Computed values

Calculations on Cu₂HgSiSTe₂Se (Cm, #8) with DFT-r2SCAN (remark: without LO-TO splitting) yield a top zone-centre optical mode of 470 cm^-1. Calculations on ZrPdCuSn (F4̄3m, #216) with DFT-PBEsol (remark: without LO-TO splitting) yield a top zone-centre optical mode of 168 cm^-1. Calculations on LiNi₂P₂ (I4/mmm, #139) (+4.5% equibiaxial strain in (001)) with DFT-r2SCAN (remark: without LO-TO splitting) yield a top zone-centre optical mode of 441 cm^-1. With DFT-r2SCAN, we obtain for CuGa₅Te₈ (P4̄2m, #111) (remark: without LO-TO splitting) a top zone-centre optical mode of 235 cm^-1. With DFT-PBEsol, we obtain for Hf₂Zr₂O (P3̄m1, #164) (remark: without LO-TO splitting) a top zone-centre optical mode of 435 cm^-1. Calculations on Mg₂Cu₃P (R3̄m, #166) with DFT-HSE06 (remark: without LO-TO splitting) yield a top zone-centre optical mode of 322 cm^-1. Calculations on Sc₂BAlN₄ (P3m1, #156) with DFT-r2SCAN (remark: without LO-TO splitting) yield a top zone-centre optical mode of 1135 cm^-1. Calculations on BaSe₂S (P4̄2₁m, #113) (-3% axial strain along [100] at fixed cross-section) with DFT-HSE06 (remark: without LO-TO splitting) yield a top zone-centre optical mode of 396 cm^-1.